Computed values

| crystal | space group | case | theory | result |
|---|---|---|---|---|
| Nb₂Mn | - | (0001) slab, about 11 Å thick ({111} on the underlying cubic axes), with Ta for the outermost Nb | GGA-PBE | mean distance to the closest neighbouring atom 2.637 angstrom; distance between the outermost atomic planes 10.02 angstrom; separation between a replacement atom and the closest atom in the rest of the thin film 2.679 angstrom |
| Ge₂SbAuTe₅ | P3m1 | (11-20) surface, 8.5 Å film | GGA-PBEsol | mean distance to the closest neighbouring atom 2.746 angstrom; slab thickness between the outermost nuclei 6.562 angstrom; smallest interatomic separation 2.592 angstrom |
| InS | C2/m | free-standing 2D crystal, 1 layer | PBE+D3(BJ) | mean distance to the closest neighbouring atom 2.538 angstrom; distance between the outermost atomic planes 3.149 angstrom; length of lattice vector a 3.906 angstrom; lattice parameter b 10.99 angstrom |
| Al₃PAs₂ | I-4m2 | (100) surface, 8.0 Å film | r²SCAN | mean distance to the closest neighbouring atom 2.383 angstrom; slab thickness between the outermost nuclei 6.449 angstrom; smallest interatomic separation 2.331 angstrom |
| NaAlSSe | R3m | (11-20) surface, 12.6 Å film | LDA | mean distance to the closest neighbouring atom 2.457 angstrom; slab thickness between the outermost nuclei 11.43 angstrom; smallest interatomic separation 2.248 angstrom |
| FeCoB₂ | Amm2 | (010) surface, 7.2 Å film | GGA-PBE | mean distance to the closest neighbouring atom 1.935 angstrom; slab thickness between the outermost nuclei 5.652 angstrom; smallest interatomic separation 1.771 angstrom |
| epsilon-TaN | P-62m | (10-10) surface, 16.5 Å film | GGA-PBEsol | mean distance to the closest neighbouring atom 2.077 angstrom; slab thickness between the outermost nuclei 14.62 angstrom; smallest interatomic separation 2.037 angstrom |
| Pd₂PtCo₃O₆ | - | (100) slab, about 13 Å thick (on the ordered crystal's own axes), with Se for the outermost O | LDA | mean distance to the closest neighbouring atom 1.915 angstrom; distance between the outermost atomic planes 13.61 angstrom; separation between a replacement atom and the closest atom in the rest of the thin film 2.221 angstrom |
| orthorhombic GeS | Pnma | sheet, 1 layer | rev-vdW-DF2 | mean distance to the closest neighbouring atom 2.417 angstrom; distance between the outermost atomic planes 2.601 angstrom; length of lattice vector a 3.660 angstrom; lattice parameter b 4.354 angstrom |
| PtPdSi2 | Pmc21 | (010) surface, 6.1 Å film | GGA-PBE | mean distance to the closest neighbouring atom 2.393 angstrom; slab thickness between the outermost nuclei 4.781 angstrom; smallest interatomic separation 2.362 angstrom |
| In₂AlSb₃ | I-4m2 | (100) surface, 4.5 Å film | GGA-PBEsol | mean distance to the closest neighbouring atom 2.709 angstrom; slab thickness between the outermost nuclei 3.532 angstrom; smallest interatomic separation 2.618 angstrom |
| WCoCuAl | P4mm | (110) surface, 5.9 Å film | GGA-PBEsol | mean distance to the closest neighbouring atom 2.424 angstrom; slab thickness between the outermost nuclei 4.340 angstrom; smallest interatomic separation 2.311 angstrom |
| monoclinic AlNbO4 | C2/m | (100) surface, 17.4 Å film | GGA-PBEsol | mean distance to the closest neighbouring atom 1.860 angstrom; slab thickness between the outermost nuclei 15.99 angstrom; smallest interatomic separation 1.780 angstrom |
| ZrTi₃ | P6₃/mmc | (0001) surface, 4.7 Å film | GGA-PBEsol | mean distance to the closest neighbouring atom 2.664 angstrom; slab thickness between the outermost nuclei 3.030 angstrom; smallest interatomic separation 2.583 angstrom |
| InGaAlN3 | P21 | (100) surface, 14.7 Å film | GGA-PBEsol | mean distance to the closest neighbouring atom 1.930 angstrom; slab thickness between the outermost nuclei 13.02 angstrom; smallest interatomic separation 1.840 angstrom |
| orthorhombic Sb₂Se₃ | - | free-standing 2D crystal, 2 layers | rVV10 | mean distance to the closest neighbouring atom 2.705 angstrom; distance between the outermost atomic planes 11.59 angstrom; average layer-to-layer distance 6.209 angstrom |
| Sb₂SeTe₂ | R3m | free-standing 2D crystal, 2 layers | r²SCAN+D3(BJ) | mean distance to the closest neighbouring atom 2.949 angstrom; distance between the outermost atomic planes 17.34 angstrom; average layer-to-layer distance 10.10 angstrom |
| TiSiC₂ | P3m1 | (11-20) surface, 8.0 Å film | GGA-PBE | mean distance to the closest neighbouring atom 1.899 angstrom; slab thickness between the outermost nuclei 6.719 angstrom; smallest interatomic separation 1.791 angstrom |
| CoAg | P-6m2 | (11-20) surface, 8.1 Å film | GGA-PBE | mean distance to the closest neighbouring atom 2.478 angstrom; slab thickness between the outermost nuclei 7.259 angstrom; smallest interatomic separation 2.236 angstrom |
| ThSiO4 | - | (110) film, about 13 Å thick, with S for the outermost O | GGA-PBEsol | mean distance to the closest neighbouring atom 1.829 angstrom; distance between the outermost atomic planes 13.01 angstrom; separation between a replacement atom and the closest atom in the rest of the thin film 2.080 angstrom |
| Mo₃TlTe₃ | P6₃/m | (10-10) surface, 8.2 Å film | GGA-PBEsol | mean distance to the closest neighbouring atom 2.802 angstrom; slab thickness between the outermost nuclei 5.992 angstrom; smallest interatomic separation 2.626 angstrom |
| HfIrSi2 | Pmn21 | (100) surface, 6.1 Å film | GGA-PBE | mean distance to the closest neighbouring atom 2.512 angstrom; slab thickness between the outermost nuclei 4.390 angstrom; smallest interatomic separation 2.354 angstrom |
| GaAlNP | P3m1 | (11-20) surface, 3.5 Å film | GGA-PBEsol | mean distance to the closest neighbouring atom 1.919 angstrom; slab thickness between the outermost nuclei 2.774 angstrom; smallest interatomic separation 1.775 angstrom |
| TiSi | Cmmm | (010) surface, 6.3 Å film | GGA-PBE | mean distance to the closest neighbouring atom 2.635 angstrom; slab thickness between the outermost nuclei 4.187 angstrom; smallest interatomic separation 2.634 angstrom |
| rock-salt ZnO | Fm-3m | (110) surface, 10.7 Å film | GGA-PBE | mean distance to the closest neighbouring atom 2.093 angstrom; slab thickness between the outermost nuclei 9.052 angstrom; smallest interatomic separation 2.047 angstrom |
| delafossite PdCoO2 | R-3m | (10-10) surface, 5.8 Å film | GGA-PBE | mean distance to the closest neighbouring atom 1.874 angstrom; slab thickness between the outermost nuclei 5.064 angstrom; smallest interatomic separation 1.778 angstrom |
| Ga₂AlSb₃ | P3m1 | (11-20) surface, 8.6 Å film | LDA | mean distance to the closest neighbouring atom 2.622 angstrom; slab thickness between the outermost nuclei 7.133 angstrom; smallest interatomic separation 2.604 angstrom |
| MoP₄ | C2/c | (001) surface, 5.4 Å film | GGA-PBEsol | mean distance to the closest neighbouring atom 2.213 angstrom; slab thickness between the outermost nuclei 3.685 angstrom; smallest interatomic separation 2.180 angstrom |
| WCoB | Pnma | (001) surface, 9.8 Å film | GGA-PBEsol | mean distance to the closest neighbouring atom 2.139 angstrom; slab thickness between the outermost nuclei 8.543 angstrom; smallest interatomic separation 2.013 angstrom |
| TaMo2 | Fmmm | (110) surface, 6.6 Å film | GGA-PBE | mean distance to the closest neighbouring atom 2.632 angstrom; slab thickness between the outermost nuclei 5.071 angstrom; smallest interatomic separation 2.586 angstrom |
| zinc-blende HfC | - | (110) surface, 3.6 Å film | GGA-PBE | mean distance to the closest neighbouring atom 2.064 angstrom; slab thickness between the outermost nuclei 1.591 angstrom; smallest interatomic separation 2.064 angstrom |
| GaAl₂PAs₂ | Imm2 | (010) surface, 12.0 Å film | GGA-PBE | mean distance to the closest neighbouring atom 2.409 angstrom; slab thickness between the outermost nuclei 10.50 angstrom; smallest interatomic separation 2.353 angstrom |